DFT results

Formula  Symmetry  System  Functional  Remark  Result
CH<sub>3</sub>-terminated Si(111) (one CH<sub>3</sub> per surface Si atom)  -  F atom (in ClF, which has no bond to the surface; bonded to Cl) of reacted ClF3 (split into ClF (with no bond to the surface), CH3F (with CH3 from the slab, with no bond to the surface) and F (on Si)), coverage 0.87 per nm²  r²SCAN on r²SCAN+rVV10 geometries  other products may be lower  net Bader charge of the fluorine atom in the ground state -0.44 e
surface-hydroxylated m-ZrO<sub>2</sub>(-111) (4.5 OH_br/nm²)  -  F atom (bonded to Hf; one of 2 alike) of intact adsorbed HfF4, coverage 0.75 per nm²  r²SCAN on r²SCAN+rVV10 geometries  a bond of the surface opens  net Bader charge of the fluorine atom in the ground state -0.70 e; final-state Bader charge of F, including the core-hole charge 0.05 e; Bader electron gain ΔN of the adsorbate in response to core ionization (overestimates the transferred charge) 0.20
bare amorphous Al2O3  -  F atom (bonded to Al of the surface) of reacted WF6 (split into F5W (on Al and O) and F (on Al)), coverage 0.90 per nm²  r²SCAN on r²SCAN+rVV10 geometries  one small patch, and a learned potential made the glass; other products may be lower  net Bader charge of the fluorine atom in the ground state -0.86 e; final-state Bader charge of F, including the core-hole charge -0.03 e; Bader electron gain ΔN of the adsorbate in response to core ionization (overestimates the transferred charge) 0.06
amorphous HfO<sub>2</sub> surface at a coverage of 6.7 F atoms per nm²  -  F atom (bonded to C; one of 6 alike) of intact adsorbed hexafluoroacetylacetone (enol), coverage 0.84 per nm²  r²SCAN on r²SCAN+rVV10 geometries  one small patch, and a learned potential made the glass; the surface is metastable, as it has a lower form; a bond of the surface opens  net Bader charge of the fluorine atom in the ground state -0.66 e; final-state Bader charge of F, including the core-hole charge 0.08 e; Bader electron gain ΔN of the adsorbate in response to core ionization (overestimates the transferred charge) 0.18; range of initial-state F 1s core-level shifts among like atoms (max − min) 0.36 eV
rhombohedral LaAlO3  R-3c  F on O's site next to N on O's site, charge 0, atom: F with 2 Al at 1.96 to 2.08 Å and 4 La at 2.60 to 2.87 Å, part of the defect  r2SCAN  -  net Bader charge on F in the ground state -0.91 e
trigonal ditungsten carbide  P-31m, No. 162  F bound to the C vacancy, the lowest of the inequivalent C sites, F next to 6 W and 1 C  r2SCAN  -  net Bader charge of fluorine -0.84 e; volume of the F atom's Bader basin 9.1 Å^3
adsorbate-free Pd (111) facet  -  F atom (in F5W; bonded to W; F-W 1.87 Å) of the adsorbed product of the step WF6 → WF5* + F*, coverage 0.95 per nm²  r²SCAN on r²SCAN+rVV10 geometries  the product may have lower forms  net Bader charge of the fluorine atom in the ground state -0.56 e
4H-silicon carbide  P6<sub>3</sub>mc, No. 186  scandium–fluorine defect pair (Sc<sub>Si</sub>–F<sub>C</sub>), 4H polytype, charge +2, on the C site with 4 Si at 1.88 to 1.90 Å and the Si site with 4 C at 1.88 to 1.89 Å, atom: F with 3 Si at 1.87 to 2.35 Å and 1 Sc at 2.09 Å, part of the defect  r2SCAN  -  net Bader charge on F in the ground state -0.91 e
AlN(0001) with 3/4 ML of F (1 ML = one per top-layer Al atom)  -  surface F atom (bonded to Al; 0.1 Å below the adsorbate-free surface's top heavy atom; one of 4 alike) beside intact adsorbed TiCl4, coverage 1.00 per nm²  r²SCAN on r²SCAN+rVV10 geometries  the slab has an unscreened polarization field; a bond of the surface opens  net Bader charge of the fluorine atom in the ground state -0.85 e; final-state Bader charge of F, including the core-hole charge -0.01 e; range of initial-state F 1s core-level shifts among like atoms (max − min) 0.21 eV
hydroxylated α-cristobalite SiO<sub>2</sub>(101) (single silanols, 4.9 OH/nm²)  -  F atom (in F4H3N2W; bonded to W) of the adsorbed product of the step O-WF5* + N2H4 → O-WF4(NHNH2)* + HF (earlier: WF6 binds at O-H and loses F as HF), coverage 0.61 per nm²  r²SCAN on r²SCAN+rVV10 geometries  the product may have lower forms  net Bader charge of the fluorine atom in the ground state -0.61 e
adsorbate-free β-Ga<sub>2</sub>O<sub>3</sub>(010)  -  F atom (bonded to Mo; F-Mo 1.81 Å; one of 2 alike) of intact adsorbed MoF6, coverage 0.73 per nm²  r²SCAN on r²SCAN+rVV10 geometries  the surface is metastable, as it has a lower form; partly dissociated, with a bond stretched by over 18%; at best metastable, as a reacted form is lower; a bond of the surface opens; less sure, as electrons probably drifted into a level that the hole pulls down  final-state Bader charge of F, including the core-hole charge 0.06 e; Bader electron gain ΔN of the adsorbate in response to core ionization (overestimates the transferred charge) 0.36
β-Si3N4(0001) with 6.0 F and 6.0 NH per nm²  -  surface F atom (bonded to Si, and to Al of the adsorbate; level with the adsorbate-free surface's top heavy atom) beside intact adsorbed AlEt3, coverage 0.67 per nm²  r²SCAN on r²SCAN+rVV10 geometries  at best metastable, as a reacted form is lower  net Bader charge of the fluorine atom in the ground state -0.90 e; final-state Bader charge of F, including the core-hole charge -0.10 e
cubic Y2O3  Ia-3  Ca on Y's site next to F on O's site, charge 0, on the Y site with 6 O at 2.28 Å, atom: F with 3 Y at 2.33 to 2.46 Å, 1 Ca at 2.43 Å and 4 O at 2.86 to 2.99 Å, part of the defect  r2SCAN  -  net Bader charge on F in the ground state -0.86 e
bare (0001)-oriented slab of hexagonal La<sub>2</sub>O<sub>3</sub>  -  F atom (bonded to 3 La of the surface; F-surface La 2.45 to 2.60 Å; one of 2 alike) of reacted NF3 (split into NO (with O from the slab, on La and O) and 3 × F (on La)), coverage 0.83 per nm²  r²SCAN on r²SCAN+rVV10 geometries  other products may be lower; a little less sure, as it converged slowly  final-state Bader charge of F, including the core-hole charge -0.03 e; Bader electron gain ΔN of the adsorbate in response to core ionization (overestimates the transferred charge) 0.23
hexagonal N<sub>6</sub>Ta<sub>5</sub>  P6<sub>3</sub>/mcm, No. 193  fluorine hopping between interstitial positions, at the highest saddle for diffusion along [001], F next to 3 Ta and 6 N  r2SCAN  the real crystal is probably full of vacancies, unlike this ideal one  net Bader charge of fluorine -0.72 e; volume of the F atom's Bader basin 6.8 Å^3
hexagonal AlNTi<sub>2</sub>  P6<sub>3</sub>/mmc, No. 194  interstitial fluorine, most stable site, F next to 3 Al and 2 Ti  r2SCAN  -  net Bader charge of fluorine -1.06 e; volume of the F atom's Bader basin 10.4 Å^3
2H-MoS2  P63/mmc  F on S's site next to Ti on Mo's site, 2H polytype, at the measured lattice, charge -1, atom: F with 1 Ti at 2.17 Å, 2 Mo at 2.20 Å and 1 S at 2.77 Å, part of the defect  r2SCAN  -  net Bader charge on F in the ground state -0.73 e
hydroxylated anatase TiO<sub>2</sub>(001) at a terminal OH coverage of 4.7 nm⁻²  -  F atom (bonded to Cl) of intact adsorbed ClF3, coverage 0.78 per nm²  r²SCAN on r²SCAN+rVV10 geometries  the real surface's full reconstruction is left out; partly dissociated, with a bond stretched by over 18%  net Bader charge of the fluorine atom in the ground state -0.50 e
clean (110) surface of InP  -  F atom (in F3S, which has no bond to the surface; bonded to S; F-S 1.53 Å) of reacted SF6 (split into F3S (with no bond to the surface), 2 × F (on In) and F (on P)), coverage 0.68 per nm²  r²SCAN on r²SCAN+rVV10 geometries  other products may be lower  net Bader charge of the fluorine atom in the ground state -0.66 e